Calculated properties

rev-vdW-DF2 predicts that the reaction MoOCl4* → MoCl4* + O* on Mo(110) precovered with 8.0 Cl per nm² (1.12 nm² cell) (remark: this method missed its lab check on clean surfaces' barriers; the layer rearranges into a higher form than its reference, and a lower one may exist; any barrier to entering the layer is left out) has a TS energy vs. gas-phase reactant of -0.87 eV.